DFT results

With B2GP-PLYP-D3(BJ)//ωB97X-D3(BJ), we obtain for the gas-phase dissociative electron attachment e⁻ + AlH(NEtMe2) → AlH⁻ + NEtMe2 (remark: not checked against measurements) a reaction threshold energy from thermochemistry at 0 K of 0.62 eV.